First-principles data

At the DFT-PBE level, trigonal NbMoN2 [#156] shows a density of states within about 0.4 eV of the Fermi level of 0.338 states/eV per atom.

According to DFT-PBE, Bi substituting for Pb in Li3Pb [Fm-3m] (1 in 8) has a density of states within about 0.4 eV of the Fermi level of 0.315 states/eV per atom.

At the DFT-PBEsol level, a Mn_Co^{×} center in cubic Ti2MnCo [#225] (32-atom simulation cell) shows a density of states within about 0.4 eV of the Fermi level of 0.590 states/eV per atom.

According to DFT-PBE, a neutral Pd-on-Mn antisite in MnFePd6 [Fm-3m] (32-atom cell) has a density of states within about 0.4 eV of the Fermi level of 0.970 states/eV per atom, a spin polarisation near the Fermi level of -30.13 %, a net spin moment of the cell of 32.7 μB and a largest spin moment on one atom of 3.904 μB.